Q: What does r²SCAN give for ScZr3 in No. 194?
A: The ρ is 5.61 g/cm³, the E_compound − E_competing phases is 7 meV/atom, the atomisation energy per atom is 5.27 eV atom⁻¹ and the density of states at the Fermi level is 0.70 per eV per atom.

Q: What does r²SCAN+U give for SnMo5O8 in No. 14?
A: The ρ is 6.57 g/cm³ and the E_compound − E_competing phases is 259 meV/atom.